Formula  Space group  Case  Method  Remark  Formation energy [eV/atom]
CaRu2SO5  Cm  -  r²SCAN  doubtful: it includes the strain energy of another functional's geometry  -1.38
Sn2SiTeSe2S  Cm  -  WC  doubtful: it includes the strain energy of another functional's geometry  -0.31
Sr8Ag  I4/mmm  -  WC  doubtful: it includes the strain energy of another functional's geometry  0.01
RbInSeS  P2/m  -  rSCAN  doubtful: it includes the strain energy of another functional's geometry  -1.04
NbW2S3Se3  Cm  -  r²SCAN+D3(BJ)  -  -0.91
MoW2Ge3Si3  Amm2  -  r²SCAN  -  -0.13
intermetallic MgScNi  P-62m  -  r²SCAN+rVV10  -  -0.22
CoPt7  Fm-3m  -  PET-OMat-S (machine-learned potential)  -  -0.03
intermetallic Ni2Au3CuSn6  P-31m  -  HSE  doubtful: it includes the strain energy of another functional's geometry  -0.19
Au2SbF8  C2/m  two-dimensional structure, number of layers: 1  DFT-LDA  doubtful: it includes the strain energy of another functional's geometry  -1.44
intermetallic NiCuZnAl  P4mm  -  vdW-DF-cx  doubtful: it includes the strain energy of another functional's geometry  -0.33
Ba3IrO6 (barium iridium oxide)  C2/m  -  GGA-PBEsol  -  -2.10
In4AlAs3Sb2  R3m  -  GGA-PBEsol  -  -0.13
V3Mo3Sb2 (vanadium molybdenum antimonide)  R32  -  DFT-LDA  doubtful: it includes the strain energy of another functional's geometry  -0.13
Bi2SbAs5Te6  Pm  -  r²SCAN  -  -0.02
Ti6InGaSe (titanium indium gallium selenide)  F-43m  -  HSE  -  -0.39